DFT results

According to DFT-HSE06, Co₆NiAgCu₄ (Cm, #8) has a net magnetic moment of 1.10 μB per atom.

According to HSEsol, Ti₂Cu₃Si(101̄0) surface (P6₃/mmc, #194) (4.2 Å thick) has a net magnetic moment of 0.71 μB per atom.